Calculated properties

bare W(110), HfI4 adsorbed on a full inhibitor layer of butanethiol (bound by BuSH → C4H9S* + ½ H2; 6.1 per nm²), less one molecule per cell,, 1.48 nm² cell / transition-state theory on r2SCAN+rVV10 (remark: not checked against measurements; the reference layer relaxed to a lower form; with estimated vibrations) / log10(k_des/s⁻¹) for molecular desorption at 150 °C: 12.6
bare Mo(110) surface, MoCl5 adsorbed on a full inhibitor layer of pinacolborane (bound by HBpin → BC6H12O2* + ½ H2; 2.6 per nm²), less one molecule per cell,, slab cell with a surface area of 1.54 nm² / transition-state theory on optB88-vdW//r2SCAN+rVV10 (remark: not checked against measurements; its electronic state is in doubt; with estimated vibrations) / log10(k_des/s⁻¹) for molecular desorption at 250 °C: -46.9 / log10(k_des/s⁻¹) for molecular desorption at 400 °C: -32.4 / log10(k_des/s⁻¹) for molecular desorption at 550 °C: -23.3
amorphous SiO2 surface with an OH density of 4.1 nm⁻², HfCl4 adsorbed on a full inhibitor layer of (dimethylamino)dimethyl(3,3,3-trifluoropropyl)silane (bound by SiMe2(C2H4CF3)(NMe2) + H* → SiC5H10F3* + C2H7N; 2.1 per nm²), slab cell with a surface area of 1.45 nm² / transition-state theory on rev-vdW-DF2//r2SCAN+rVV10 (remark: not checked against measurements; one patch of a glass that a learned potential made; the slab has a lower form; with estimated vibrations) / log10(k_des/s⁻¹) for molecular desorption at 150 °C: 12.5
amorphous HfO2 surface with an OH density of 6.7 nm⁻², (cyclopentadienyl)tris(dimethylamido)hafnium adsorbed on a full inhibitor layer of 1,3-dimethylimidazol-2-ylidene (bound by IMe + H* → C5H9N2*; 0.8 per nm²), slab cell with a surface area of 1.19 nm² / transition-state theory on optB88-vdW//r2SCAN+rVV10 (remark: not checked against measurements; it binds more strongly between the inhibitors; one patch of a glass that a learned potential made; with estimated vibrations) / log10(k_des/s⁻¹) for molecular desorption at 150 °C: 7.5 / log10(k_des/s⁻¹) for molecular desorption at 250 °C: 10.5 / log10(k_des/s⁻¹) for molecular desorption at 350 °C: 12.5
Si(100)-(2×1), with one H on each dimer atom, carrying the product of Mo(MeCp)(CO)2(NO) → Mo(MeCp)(CO)(NO)* + CO, H2 adsorbed, slab cell with a surface area of 1.18 nm² / transition-state theory on ωB97M-V//r2SCAN+rVV10 (remark: not checked against measurements) / log10(k_des/s⁻¹) for molecular desorption at 150 °C: 12.0 / log10(k_des/s⁻¹) for molecular desorption at 250 °C: 12.0 / log10(k_des/s⁻¹) for molecular desorption at 350 °C: 12.0 / log10(k_des/s⁻¹) for molecular desorption at 450 °C: 11.9
amorphous Al2O3 surface with an OH density of 7.2 nm⁻², H2 adsorbed on a full inhibitor layer of 2,2,6,6-tetramethyl-3,5-heptanedione (enol) (bound by Hthd + OH* → C11H19O2* + H2O; 1.8 per nm²), slab cell with a surface area of 1.11 nm² / transition-state theory on ωB97M-V//r2SCAN+rVV10 (remark: r2SCAN+rVV10 missed its lab check on layers' densities and losses; one patch of a glass that a learned potential made; the slab has a lower form) / log10(k_des/s⁻¹) for molecular desorption at 150 °C: 12.8 / log10(k_des/s⁻¹) for molecular desorption at 250 °C: 13.0 / log10(k_des/s⁻¹) for molecular desorption at 350 °C: 13.0 / log10(k_des/s⁻¹) for molecular desorption at 450 °C: 13.1
(0001) face of beta-Si3N4 with a mixed termination of 6.0 Cl and 6.0 NH per square nanometre, (cyclopentadienyl)tris(dimethylamido)hafnium adsorbed, slab cell with a surface area of 1.50 nm² / transition-state theory on HSE06-D3(BJ)//r2SCAN+rVV10 (remark: not checked against measurements) / log10(k_des/s⁻¹) for molecular desorption at 150 °C: 11.7
a-MoO3 surface (4.1 OH nm⁻²) representing the native oxide of molybdenum, bis(ethylcyclopentadienyl)ruthenium adsorbed on a full inhibitor layer of 3-hexyne (bound by hexyne + H* → C6H11*; 2.7 per nm²), slab cell with a surface area of 1.46 nm² / transition-state theory on rev-vdW-DF2//r2SCAN+rVV10 (remark: not checked against measurements; one patch of a glass that a learned potential made; with estimated vibrations) / log10(k_des/s⁻¹) for molecular desorption at 150 °C: 12.5
bare Co(0001), bis(ethylcyclopentadienyl)ruthenium adsorbed on a full inhibitor layer of butanal (bound by butanal → C4H7O* + ½ H2; 6.1 per nm²), less one molecule per cell,, 1.47 nm² cell / transition-state theory on r2SCAN+rVV10 (remark: not checked against measurements; the reference layer relaxed to a lower form; with estimated vibrations) / log10(k_des/s⁻¹) for molecular desorption at 150 °C: 12.7
bare (100) face of TiN, bis(ethylcyclopentadienyl)ruthenium adsorbed on a full inhibitor layer of butanoic acid (bound by nPrCOOH → C4H7O2* + ½ H2; 5.6 per nm²), slab cell with a surface area of 1.78 nm² / transition-state theory on r2SCAN+rVV10 (remark: not checked against measurements; with estimated vibrations) / log10(k_des/s⁻¹) for molecular desorption at 150 °C: 12.2
bare Cu(111) surface, HfCl4 adsorbed on a full inhibitor layer of methanesulfonic acid (bound by MeSO3H → CH3SO3* + ½ H2; 5.4 per nm²), slab cell with a surface area of 1.48 nm² / transition-state theory on optB88-vdW//r2SCAN+rVV10 (remark: not checked against measurements; the reference layer relaxed to a lower form; with estimated vibrations) / log10(k_des/s⁻¹) for molecular desorption at 150 °C: 4.3 / log10(k_des/s⁻¹) for molecular desorption at 250 °C: 6.7 / log10(k_des/s⁻¹) for molecular desorption at 350 °C: 8.3
bare Ru(0001) surface, (tert-butylimido)tris(dimethylamido)tantalum adsorbed on a full inhibitor layer of butanethiol (bound by BuSH → C4H9S* + ½ H2; 5.7 per nm²), slab cell with a surface area of 1.57 nm² / transition-state theory on r2SCAN+rVV10 (remark: not checked against measurements; with estimated vibrations) / log10(k_des/s⁻¹) for molecular desorption at 150 °C: 12.1